First-principles data

SiMeCl3 adsorbed on bare α-Al2O3(0001), coverage 0.73 per nm², reacted: split into SiCH3Cl2 (on Al and O) and Cl (on Al), 1 Si-Cl bond opened / r²SCAN+rVV10 (remark: not checked against measurements; other products may be lower) / adsorption energy of the reacted state relative to the gas-phase molecule (negative if exothermic): -2.46 eV
CH2 on a Si(100)-(2×1) slab whose dimer atoms each carry one H, coverage 0.85 per nm², reacted: CH3 (with H from the surface, on Si) / rev-vdW-DF2//r²SCAN+rVV10 (remark: not checked against measurements; other products may be lower) / adsorption energy of the reacted state relative to the gas-phase molecule (negative if exothermic): -4.94 eV
Hf(NEtMe)4 adsorbed on amorphous SiO2 with 4.1 OH per nm², coverage 0.69 per nm², reacted: HfC12H33N4 (with H from the surface, on O) / rev-vdW-DF2//r²SCAN+rVV10 (remark: the same calculation in r2SCAN+rVV10 missed its lab check; one small patch, and a learned potential made the glass; the surface is metastable, as it has a lower form; other products may be lower) / adsorption energy of the reacted state relative to the gas-phase molecule (negative if exothermic): -2.42 eV
WF6(ads) on bare monoclinic-phase HfO2(-111), coverage 0.76 per nm², reacted: split into WF5 (on Hf and O) and F (on Hf), 1 W-F bond opened / ωB97M-V//r²SCAN+rVV10 (remark: not checked against measurements; other products may be lower) / adsorption energy of the reacted state relative to the gas-phase molecule (negative if exothermic): -3.13 eV